Within r2SCAN+rVV10, against HSE06's band edges, lead substituting for bismuth in La3Bi5O8I4Cl4 in Cmm2, #35 is found to have an acceptor transition level of the dopant relative to the valence-band maximum of 0.16 eV and a depth ΔE of the deepest defect level from the closer of Ec and Ev of 0.16 eV.

Potassium substituting for barium in Ba2TiSnO6 in Fm-3m, #225 was studied in r2SCAN, against HSE06's band edges, where its acceptor transition level of the dopant relative to the valence-band maximum equals 0.44 eV and its depth ΔE of the deepest defect level from the closer of Ec and Ev equals 0.44 eV.